{"formula": "Cd₂Zn₈Se₃S₅Te₂", "sg": "C2", "xc": "PBEsol0", "remark": "doubtful: it includes the strain energy of another functional's geometry", "ΔE_mix vs. Imm2 CdZn₄Se₄Te and Imm2 CdZn₄S₄Te [meV/atom]": 6.480}